At the AMSET without the carriers' screening of phonons (r2SCAN's bands fitted to HSE06's, with spin-orbit coupling) level, Mg₃In₂Se₆ in R3̄m, No. 166 (temperature: 900, bands: hse06, carriers: electrons, doping: 19) shows an AMSET electron drift mobility at T = 900 K of 33 cm²/(V s), an AMSET electron mobility along the second-best axis at 900 K of 40 cm²/(V s), a fraction of electron scattering due to polar phonons in the pure crystal at 900 K of 97 %, a polar optical phonon scattering rate of electrons in the pure crystal at 900 K of 235.8 per ps, an AMSET-calculated mobility at 900 K for an electron concentration of 10¹⁹ cm⁻³ of 29 cm²/(V s) and an electrical conductivity at an electron concentration of 10¹⁹ cm⁻³ and 900 K (AMSET) of 46 S/cm.
At the AMSET without the carriers' screening of phonons (r2SCAN's bands fitted to HSE06's, with spin-orbit coupling) level, Mg₅CdO₆ in P3̄m1, No. 164 (temperature: 900, bands: hse06, carriers: electrons, doping: 19) shows an AMSET electron drift mobility at T = 900 K of 4 cm²/(V s), an AMSET electron mobility along the second-best axis at 900 K of 5 cm²/(V s), a fraction of electron scattering due to polar phonons in the pure crystal at 900 K of 97 %, a polar optical phonon scattering rate of electrons in the pure crystal at 900 K of 590.3 per ps, an AMSET-calculated mobility at 900 K for an electron concentration of 10¹⁹ cm⁻³ of 4 cm²/(V s) and an electrical conductivity at an electron concentration of 10¹⁹ cm⁻³ and 900 K (AMSET) of 6 S/cm.
According to AMSET without the carriers' screening of phonons (r2SCAN's bands fitted to HSE06's, with spin-orbit coupling), CuBe2GaTe4 in I-42m has an AMSET electron drift mobility at T = 900 K of 69 cm²/(V s), a peak n-type thermoelectric power factor S²σ at 900 K from AMSET of 12.1 μW/(cm K²), a Seebeck coefficient calculated with AMSET at 900 K and an electron concentration of 10¹⁹ cm⁻³ of -309 μV K⁻¹, a maximum n-type thermoelectric figure of merit at 900 K for an assumed κ_L of 0.73, an AMSET electron mobility along the second-best axis at 900 K of 62 cm²/(V s) and a polar optical phonon scattering rate of electrons in the pure crystal at 900 K of 60.3 per ps.
At the AMSET without the carriers' screening of phonons (r2SCAN's bands fitted to HSE06's, with spin-orbit coupling) level, Mg₂CdZn₂Te₅ in I4̄m2, No. 119 shows an AMSET electron drift mobility at T = 900 K of 76 cm²/(V s), a peak n-type thermoelectric power factor S²σ at 900 K from AMSET of 4.4 μW/(cm K²), a Seebeck coefficient calculated with AMSET at 900 K and an electron concentration of 10¹⁹ cm⁻³ of -208 μV K⁻¹, a maximum n-type thermoelectric figure of merit at 900 K for an assumed κ_L of 0.33, an AMSET electron mobility along the second-best axis at 900 K of 82 cm²/(V s) and a polar optical phonon scattering rate of electrons in the pure crystal at 900 K of 117.2 per ps.
According to AMSET without the carriers' screening of phonons (r2SCAN's bands fitted to HSE06's, with spin-orbit coupling), Y₃GaS₆ in Cmc2₁, No. 36 has an AMSET electron drift mobility at T = 900 K of 4 cm²/(V s), a peak n-type thermoelectric power factor S²σ at 900 K from AMSET of 7.0 μW/(cm K²), a Seebeck coefficient calculated with AMSET at 900 K and an electron concentration of 10¹⁹ cm⁻³ of -504 μV K⁻¹, a maximum n-type thermoelectric figure of merit at 900 K for an assumed κ_L of 0.52, an AMSET electron mobility along the second-best axis at 900 K of 3 cm²/(V s) and a polar optical phonon scattering rate of electrons in the pure crystal at 900 K of 456.7 per ps.
According to AMSET without the carriers' screening of phonons (r2SCAN's bands fitted to HSE06's, with spin-orbit coupling), tin tungstate in Pnna, No. 52 has an AMSET electron drift mobility at T = 900 K of 1 cm²/(V s), a peak n-type thermoelectric power factor S²σ at 900 K from AMSET of 2.9 μW/(cm K²), a Seebeck coefficient calculated with AMSET at 900 K and an electron concentration of 10¹⁹ cm⁻³ of -507 μV K⁻¹, a maximum n-type thermoelectric figure of merit at 900 K for an assumed κ_L of 0.23, an AMSET electron mobility along the second-best axis at 900 K of 1 cm²/(V s) and a polar optical phonon scattering rate of electrons in the pure crystal at 900 K of 808.5 per ps.
According to AMSET without the carriers' screening of phonons (r2SCAN's bands fitted to HSE06's, with spin-orbit coupling), BiAsTe₃ in P2₁/m, No. 11 has an AMSET electron drift mobility at T = 900 K of 18 cm²/(V s), a peak n-type thermoelectric power factor S²σ at 900 K from AMSET of 14.5 μW/(cm K²), a Seebeck coefficient calculated with AMSET at 900 K and an electron concentration of 10¹⁹ cm⁻³ of -179 μV K⁻¹, a maximum n-type thermoelectric figure of merit at 900 K for an assumed κ_L of 0.80, an AMSET electron mobility along the second-best axis at 900 K of 23 cm²/(V s) and a polar optical phonon scattering rate of electrons in the pure crystal at 900 K of 157.4 per ps.
According to AMSET without the carriers' screening of phonons (r2SCAN's bands fitted to HSE06's, with spin-orbit coupling), strontium polonide in Fm3̄m, No. 225 has an AMSET electron drift mobility at T = 900 K of 14 cm²/(V s), a peak n-type thermoelectric power factor S²σ at 900 K from AMSET of 16.1 μW/(cm K²), a Seebeck coefficient calculated with AMSET at 900 K and an electron concentration of 10¹⁹ cm⁻³ of -434 μV K⁻¹, a maximum n-type thermoelectric figure of merit at 900 K for an assumed κ_L of 0.82, an AMSET electron mobility along the second-best axis at 900 K of 14 cm²/(V s) and a polar optical phonon scattering rate of electrons in the pure crystal at 900 K of 332.7 per ps.
At the AMSET without the carriers' screening of phonons (r2SCAN's bands fitted to HSE06's, with spin-orbit coupling) level, KPt2Se3 in R-3m shows an AMSET electron drift mobility at T = 900 K of 31 cm²/(V s), a peak n-type thermoelectric power factor S²σ at 900 K from AMSET of 19.3 μW/(cm K²), a Seebeck coefficient calculated with AMSET at 900 K and an electron concentration of 10¹⁹ cm⁻³ of -417 μV K⁻¹, a maximum n-type thermoelectric figure of merit at 900 K for an assumed κ_L of 1.10, an AMSET electron mobility along the second-best axis at 900 K of 36 cm²/(V s) and a polar optical phonon scattering rate of electrons in the pure crystal at 900 K of 118.7 per ps.
At the AMSET without the carriers' screening of phonons (r2SCAN's bands fitted to HSE06's, with spin-orbit coupling) level, MgSb₂O₄ in P4₂/mbc, No. 135 shows an AMSET electron drift mobility at T = 900 K of 2 cm²/(V s), a peak n-type thermoelectric power factor S²σ at 900 K from AMSET of 3.9 μW/(cm K²), a Seebeck coefficient calculated with AMSET at 900 K and an electron concentration of 10¹⁹ cm⁻³ of -490 μV K⁻¹, a maximum n-type thermoelectric figure of merit at 900 K for an assumed κ_L of 0.26, an AMSET electron mobility along the second-best axis at 900 K of 1 cm²/(V s) and a polar optical phonon scattering rate of electrons in the pure crystal at 900 K of 666.5 per ps.
According to AMSET without the carriers' screening of phonons (r2SCAN's bands fitted to HSE06's, with spin-orbit coupling), Cd₃Te₂S in P3m1, No. 156 has an AMSET electron drift mobility at T = 900 K of 80 cm²/(V s), a peak n-type thermoelectric power factor S²σ at 900 K from AMSET of 4.3 μW/(cm K²), a Seebeck coefficient calculated with AMSET at 900 K and an electron concentration of 10¹⁹ cm⁻³ of -198 μV K⁻¹, a maximum n-type thermoelectric figure of merit at 900 K for an assumed κ_L of 0.31, an AMSET electron mobility along the second-best axis at 900 K of 78 cm²/(V s) and a polar optical phonon scattering rate of electrons in the pure crystal at 900 K of 121.1 per ps.
At the AMSET, without screening, in r2SCAN with spin-orbit coupling level, Cu2ZnGeTeS3 in Cm (temperature: 900, carriers: electrons, doping: 19) shows an AMSET electron drift mobility at T = 900 K of 52 cm²/(V s) and a Seebeck coefficient calculated with AMSET at 900 K and an electron concentration of 10¹⁹ cm⁻³ of -345 μV K⁻¹.
According to AMSET without the carriers' screening of phonons (r2SCAN's bands fitted to HSE06's, with spin-orbit coupling), hexagonal yttrium indium oxide in P6₃cm, No. 185 has an AMSET electron drift mobility at T = 900 K of 10 cm²/(V s), a peak n-type thermoelectric power factor S²σ at 900 K from AMSET of 2.5 μW/(cm K²), a Seebeck coefficient calculated with AMSET at 900 K and an electron concentration of 10¹⁹ cm⁻³ of -303 μV K⁻¹, a maximum n-type thermoelectric figure of merit at 900 K for an assumed κ_L of 0.19, an AMSET electron mobility along the second-best axis at 900 K of 10 cm²/(V s) and a polar optical phonon scattering rate of electrons in the pure crystal at 900 K of 396.6 per ps.
At the AMSET without the carriers' screening of phonons (r2SCAN's bands fitted to HSE06's, with spin-orbit coupling) level, Zn₃Mo₂O₉ in P2₁/m, No. 11 shows an AMSET electron drift mobility at T = 900 K of 0.0 cm²/(V s), a peak n-type thermoelectric power factor S²σ at 900 K from AMSET of 0.4 μW/(cm K²), a Seebeck coefficient calculated with AMSET at 900 K and an electron concentration of 10¹⁹ cm⁻³ of -586 μV K⁻¹, a maximum n-type thermoelectric figure of merit at 900 K for an assumed κ_L of 0.03, an AMSET electron mobility along the second-best axis at 900 K of 0.0 cm²/(V s) and a polar optical phonon scattering rate of electrons in the pure crystal at 900 K of 1802.6 per ps.
According to AMSET without the carriers' screening of phonons (r2SCAN's bands fitted to HSE06's, with spin-orbit coupling), NaInCl₃ in R3, No. 146 has an AMSET electron drift mobility at T = 900 K of 0.0 cm²/(V s), a peak n-type thermoelectric power factor S²σ at 900 K from AMSET of 0.5 μW/(cm K²), a Seebeck coefficient calculated with AMSET at 900 K and an electron concentration of 10¹⁹ cm⁻³ of -535 μV K⁻¹, a maximum n-type thermoelectric figure of merit at 900 K for an assumed κ_L of 0.05, an AMSET electron mobility along the second-best axis at 900 K of 0.0 cm²/(V s) and a polar optical phonon scattering rate of electrons in the pure crystal at 900 K of 2919.9 per ps.
At the AMSET without the carriers' screening of phonons (r2SCAN's bands fitted to HSE06's, with spin-orbit coupling) level, ordered In₀.₈₇₅Al₀.₁₂₅P in F4̄3m, No. 216 shows an AMSET electron drift mobility at T = 900 K of 266 cm²/(V s), a peak n-type thermoelectric power factor S²σ at 900 K from AMSET of 11.4 μW/(cm K²), a Seebeck coefficient calculated with AMSET at 900 K and an electron concentration of 10¹⁹ cm⁻³ of -189 μV K⁻¹, a maximum n-type thermoelectric figure of merit at 900 K for an assumed κ_L of 0.67, an AMSET electron mobility along the second-best axis at 900 K of 266 cm²/(V s) and a polar optical phonon scattering rate of electrons in the pure crystal at 900 K of 42.0 per ps.